DFT results

When MgCaH$_{4}$ [I4$_{1}$md] is calculated with PBE, the theoretical band gap is 3.17 eV.
We ran MACE-MPA-0 (machine-learned potential) on ordered AlP$_{0.5}$Sb$_{0.5}$ [Cm] and found that its energy of formation is -0.35 eV/atom.
We ran PBEsol on a (11$\bar{2}$0)-oriented film of BiMg (~9 Å thick) and found that its lattice constant a is 4.635 Å, its lattice constant b is 6.316 Å, its mean distance to the nearest neighbour is 3.004 Å and its height between the outermost atoms is 6.780 Å.
We ran AM05 on neutral F$_{\mathrm{i}}$ in B1 magnesia (calculated in a cell of 54 atoms) and found that its theoretical widest gap near the Fermi level is 2.622 eV and its theoretical gap between filled and empty levels is 1.008 eV. Experimentally, undoped MgO (rocksalt, Fm-3m) has a band gap of 7.5 eV (approximate value).
When the (001) surface of diamond cubic silicon (hydrogen-terminated film, 20.4 Å thick) is calculated with HSE06@PBE, the theoretical smallest direct gap is 1.426 eV. Experimentally, bulk Si (Fd-3m) has a smallest direct gap of 3.4 eV (300 K).
We ran PBEsol on the (11$\bar{2}$0) surface of TaSiC$_{2}$ [R3m] (9.6 Å slab) and found that its work function is 4.08 eV.
We ran LDA on the (11$\bar{2}$0) surface of ordered In$_{0.6}$Ga$_{0.4}$P$_{0.4}$As$_{0.6}$ [R3m] (6.2 Å slab) and found that its ionization energy is 5.22 eV.
When Cu$_{\mathrm{Pb}}$ in PbF$_{2}$ (lead difluoride) [Immm] (+1.6% biaxial strain in the (110) plane, 1/8 doping) is calculated with PBEsol (remark: doubtful), the net spin moment of the cell is 1 μB.